Simulation summary

Ni substituting for Cd in wurtzite CdS (P63mc) (1 in 18) was studied in DFT-PBEsol, where its total magnetization of the cell equals 2 μ_B and its highest spin magnetic moment among all atomic sites equals 1.200 μ_B.